First-principles data

PrTaO$_4$ (praseodymium orthotantalate) [P2$_1$/c] was studied in DFT-r2SCAN, where its r.m.s. amplitude of vibration of praseodymium parallel to the a axis at 298 K equals 0.087 Å, its b-axis RMS displacement of Pr at 298 K equals 0.070 Å, its square root of the c-axis mean-square displacement (MSD) of Pr at 298 K equals 0.062 Å, its r.m.s. amplitude of vibration of tantalum parallel to the a axis at 298 K equals 0.062 Å, its b-axis RMS displacement of Ta at 298 K equals 0.060 Å and its square root of the c-axis mean-square displacement (MSD) of Ta at 298 K equals 0.067 Å.